First-principles data

revPBE predicts that L12 Ni3Au (remark: doubtful) has a mean Fermi velocity of 1.861 10⁵ m/s.